Computed values

Calculations on Cd6S3TeSe2 in P31m with HSE06 (remark: doubtful: it includes the strain energy of another functional's geometry) yield a mixing enthalpy with respect to P3m1 Cd2SSe and P3m1 Cd2STe of -0.480 meV atom⁻¹.